formula; space group; system; functional; remark; result
α-quartz SiO2; P3221; Ge on Si's site next to interstitial Li, charge 0, spin 1/2, about C1 symmetry, nucleus: O with 2 Si at 1.61 Å, 3.35 Å from the atom with the most spin; hybrid DFT (HSE06); this charge is never the stable one; "isotropic ¹⁷O hyperfine coupling a -15.8 MHz; axial ¹⁷O hyperfine coupling b (A∥ = a + 2b) -1.66 MHz; quadrupole coupling eQVzz/h of ¹⁷O -5.49 MHz; field-gradient asymmetry η 0.20; net spin on the atom (in its Voronoi cell) 0.031 electrons; net s spin on the atom (in its PAW sphere) 0.002 electrons"
HfO2; Pca21; C on O's site next to C on O's site, charge +1, at a 4-fold site of O, C1 symmetry, local vibrational mode: the only one, mainly a stretch of C-C; DFT (r2SCAN); its lab check passed, but had no case like this; "harmonic wavenumber 1582 cm-1; harmonic wavenumber (¹³C in place of ¹²C at both of the defect's C) 1520 cm-1"